We ran r2SCAN with HSE06 band edges on $\mathrm{Sc_{Ga}}$ in ZnInGaO$_4$ (zinc indium gallium oxide) (space group No. 160) and found that its only stable charge state is 0.00 e.

When the band of the antisymmetric deformation of CH3 bonded to N (mixed with the antisymmetric deformation of CH3 bonded to C; 5 modes per cell) at the reacting site before the step O-H* + O-Hf(NEtMe)3* → (O)2Hf(NEtMe)2* + HNEtMe (earlier: Hf(NEtMe)4 binds at O-H and loses NEtMe as HNEtMe) on amorphous SiO$_2$ surface with 4.1 OH groups per nm² (1.5 nm² supercell) is calculated with rev-vdW-DF2 (remark: not checked against measurements; one small patch, and a learned potential made the glass), the IR band intensity per simulation cell (electric field along the surface normal) is 5.9 km/mol.